Computed values

α-cristobalite SiO2(101) with 4.9 single silanols per nm², band of the O-H stretch of hydrogen-bonded OH bonded to Si (the higher in wavenumber of 2 such; one mode per cell) at the reacting site after the step Hf-O-H* + SiCl4 → Hf-O-SiCl3* + HCl (earlier: HfCl4 binds at O-H and loses Cl as HCl, then H2O replaces the grafted group's Cl with OH, releasing HCl (three times)), 1.6 nm² cell by PBEsol (remark: not checked against measurements; a dipole slope is far from the other methods'; the product may have lower forms) -> per-cell infrared absorption intensity for light polarized normal to the surface 430 km/mol
the reaction MoH2* → MoH* + H* on Mo(321) by harmonic transition-state theory on rev-vdW-DF2 (remark: this method missed its lab check on barriers) -> log₁₀ of the forward rate constant kf (s⁻¹) at 200 °C 11.4, log₁₀ of the forward rate constant kf (s⁻¹) at 300 °C 11.7, log₁₀ of the forward rate constant kf (s⁻¹) at 400 °C 11.9, base-10 logarithm of the per-site reverse rate constant in s⁻¹ at 300 °C and unit coverages 10.5
amorphous 3:1:2 indium-gallium-zinc oxide, O atom (bonded to 2 In and 2 Zn; 3.19 Å from the defect) at an O vacancy holding one H (charge +1; as H on metal; the missing O was bonded to 3 In; nearest metals In at 2.0 Å, In at 2.3 Å, In at 2.5 Å, Zn at 3.6 Å and In at 3.7 Å) by LAK on r²SCAN geometries (remark: such values missed their lab check; a learned potential made the glass) -> electric quadrupole coupling constant C_Q of the O-17 nucleus 2.46 MHz
amorphous InGaZnO4 with a low mass density of 5.53 g cm⁻³, O atom (neighbours Ga at 1.85 Å (which has 4 O), In at 2.08 Å (5 O), In at 2.19 Å (4 O); 3.0 Å from the defect) at an O vacancy holding one H (charge 0; as H on metal; the missing O was bonded to 2 In and 1 Ga; nearest metals In at 1.9 Å, Ga at 2.0 Å, In at 2.2 Å, Zn at 3.9 Å and Zn at 3.9 Å) by LAK on r²SCAN geometries (remark: a learned potential made the glass; this form is never the stable one in HSE06) -> s contribution to the local spin moment in the PAW sphere 0.007 electrons, on-site p spin magnetisation within the PAW radius 0.051 electrons